DFT results

r2SCAN run on Sc6Zn6In2Sn in C2/m, #12 finished: mean distance between the indium site and the 2 closest atoms = 2.771 angstrom